{"formula": "Pb3NP", "sg": "Pm-3m, #221", "xc": "MACE-MPA-0 (machine-learned potential)", "lowest optical phonon at the zone centre (negative if imaginary) [cm⁻¹]": -234.7}
{"formula": "Cd4Mn2Se3Te3", "sg": "Pm", "case": "-3.6% biaxial strain in the (001) plane, other dimensions held", "xc": "GGA-PBE", "largest spin moment on one atom [μB]": 4.264, "energy relative to the unstrained cell [meV/atom]": 26.51, "mean in-plane stress, positive in tension [GPa]": -3.985}
{"formula": "ordered Ta0.5Nb0.5N", "sg": "P3m1, #156", "case": "at 5 GPa", "xc": "LDA", "computed band gap [eV]": 0.00}
{"formula": "PaOBr3", "sg": "C2/m, #12", "case": "+2.4% shear strain between [100] and [010]", "xc": "r2SCAN+D3(BJ)", "lowest optical phonon at the zone centre (negative if imaginary) [cm⁻¹]": 25.45}
{"formula": "MoWRh3Co3", "sg": "P-4m2, #115", "xc": "SevenNet-0 (machine-learned potential)", "elastic constant C44 [GPa]": 77.66, "Poisson's ratio (Hill average)": 0.407}
{"formula": "In2GaAlAs4", "sg": "Cm", "xc": "GGA-PBEsol", "volume [Å³ per atom]": 25.3}
{"formula": "CdBr2", "case": "2D slab, on the lattice of CdCl2", "xc": "r²SCAN", "hole mass (harmonic mean over directions) [m_e]": 0.725}
{"formula": "NiO", "case": "2D slab", "xc": "GGA-PBE", "density of states within about 0.2 eV of the Fermi level [states/eV per atom]": 0.705, "spin polarisation near the Fermi level [%]": -44.68, "largest spin moment on one atom [μB]": 0.868}
{"formula": "Cs2SnF6", "sg": "Fm-3m, #225", "xc": "r2SCAN+D3(BJ)", "mean electron mass [electron masses]": 0.67}
{"formula": "ordered RuSn0.5Si0.5", "sg": "P21, #4", "xc": "MACE-MPA-0 (machine-learned potential)", "volume [Å³ per atom]": 15.5}
{"formula": "Ru2PtNi", "sg": "P3m1, #156", "case": "-1.5% biaxial strain in the (0001) plane", "xc": "GGA-PBEsol", "computed band gap [eV]": 0.00}
{"formula": "ZrTiGe2", "sg": "R-3m", "case": "-0.8% uniaxial strain along [0001]", "xc": "revTPSS", "density of states within about 0.2 eV of the Fermi level [states/eV per atom]": 0.254}
{"formula": "TiO2(B)", "sg": "C2/m, #12", "xc": "GGA-PBEsol", "hole mass (harmonic mean over directions) [m_e]": 3.775, "experiment": "TiO2 (anatase, I41/amd): hole mass = 0.8 m_e"}
{"formula": "Ti3TaSi2Ge2", "sg": "Pmmm", "xc": "PET-OMAD-S (machine-learned potential)", "bulk modulus [GPa]": 139}
{"formula": "TlGaSeTe", "sg": "P4/mbm, #127", "xc": "GGA-PBEsol", "density [g/cm³]": 7.267, "mean distance to the nearest neighbour [Å]": 2.679, "lattice constant a [Å]": 8.163, "lattice constant c [Å]": 6.593}
{"formula": "MnTe", "sg": "Fm-3m, #225", "xc": "r²SCAN", "remark": "not the ground state", "density of states within about 0.2 eV of the Fermi level [states/eV per atom]": 0.194, "mean Fermi velocity [10⁵ m/s]": 4.673, "spin polarisation near the Fermi level [%]": 53.95, "largest spin moment on one atom [μB]": 4.484, "experiment": "MnTe (NiAs type, P63/mmc): ordered moment = 5 μB (for Mn)"}